HSE06 hybrid DFT run on YNbS₄ (P2/c, #13), at the lattice parameters of LaNbS₄ finished: average nearest-neighbour interatomic distance = 2.478 angstrom, Y-site bond length averaged over the 8 nearest neighbours = 2.936 angstrom
SevenNet-0 (machine-learned potential) run on Ni3In2Te2 (R-3m) finished: Voigt–Reuss–Hill shear modulus = 16.64 GPa, modulus of elasticity (Hill average) = 45.24 GPa, C11 = 71.45 GPa, C12 = 42.10 GPa, C13 = 43.61 GPa, C33 = 81.35 GPa
r2SCAN+D3(BJ) run on Sc₂GeO₄ (R3̄m, #166) finished: density = 3.780 g/cm^3, average nearest-neighbour interatomic distance = 1.973 angstrom, lattice parameter a = 3.145 angstrom, unit-cell edge length c = 34.85 angstrom, O-site bond length averaged over the 3 nearest neighbours = 1.978 angstrom
r2SCAN meta-GGA run on Au2SbSe (Cm) finished: cell volume per atom = 22.0 Å3/atom
SevenNet-l3i5 (machine-learned potential) run on Cd4MgSe5 (R-3m) finished: lowest zone-center optical phonon frequency (negative if imaginary) = 35.51 cm⁻¹
r2SCAN+SOC run on RbCsAg₃AuP₂ (Cm, #8) finished: calculated Eg = 1.11 eV
DFT-LDA run on CsSrIrH₆ (F4̄3m, #216) (remark: doubtful: it includes the strain energy of another functional's geometry) finished: formation energy per atom = -0.57 eV/atom
SCAN run on ScSbO4 (Cmmm) (remark: doubtful: it includes the strain energy of another functional's geometry) finished: formation energy per atom = -2.62 eV/atom
CAM-B3LYP run on SrAl₄O₇ (strontium dialuminate) (C2/c, #15), under biaxial strain of +2% in the (001) plane finished: calculated Eg^dir = 8.594 eV [lab value: SrAl4O7 (C2/c): optical gap 5.11 eV (powder, doped with 15% Dy3+, combustion synthesis, UV absorption)]
DFT (PBEsol) run on TaNb₂AsSb₂ (Imm2, #44) finished: bulk modulus B0 = 152 GPa
r2SCAN meta-GGA run on CoNiO₃ (R3̄, #148) finished: cell volume per atom = 8.7 Å3/atom
HSE06 hybrid DFT run on Pt₃S₂Se₂Te₂ (Cm, #8) finished: calculated Eg = 0.00 eV
DFT (PBEsol) run on CsNa2ScCl6 (R3) (remark: doubtful) finished: reciprocal of the direction-averaged inverse hole effective mass = 4.899 m₀
HSE06 hybrid DFT run on AuAl (P4/nmm, #129) finished: calculated Eg = 0.00 eV [lab value: AuAl (monoclinic B31, P21/m): band gap 0 eV (metallic, no gap)]
AM05 run on NaLiTlSb (R3m) (remark: doubtful: it relaxed to a cell whose proportions differ from the given one's by over 8%) finished: C13 = 11.14 GPa, C33 = 12.32 GPa, C44 = 3.57 GPa, Poisson's ratio (Voigt–Reuss–Hill average) = 0.317, isotropic aggregate VP = 2.130 km s⁻¹, speed of sound (shear waves, polycrystal) = 1.102 km s⁻¹
WC run on ordered CdS₀.₄Te₀.₆ (I4̄m2, #119) finished: cell volume per atom = 29.6 Å3/atom